Br4HfI2Ru (space group C2/m) by HSE06+D3 (remark: doubtful: the cell and its end members may not have kept one structure) -> alloy formation enthalpy from the P-31m parent compounds HfRuI6 and HfRuBr6 1.982 meV per atom